* NbTaPbO<sub>6</sub> [Cm]: rVV10 CBM effective mass 1.16 m₀
* Ni2PdPt3Sb6 [R-3]: r²SCAN+rVV10 density of states within about 0.4 eV of the Fermi energy 0.489 states/eV per atom, mixing enthalpy with respect to P-3m1 NiPtSb<sub>2</sub> and P-3m1 PdPtSb<sub>2</sub> 11.82 meV per atom